DFT results

wurtzite ZnO [P63mc], Mn on Zn's site, charge +2, spin 3/2, about Cs symmetry, nucleus: Zn with 4 O at 1.93 to 2.04 Å, 3.33 Å from the atom with the most spin, mean of 2 alike / DD-PBE0 on HSE06 geometries / C$_{Q}$(⁶⁷Zn) 17.9 MHz / net unpaired spin inside the atomic Voronoi polyhedron 0.008 electrons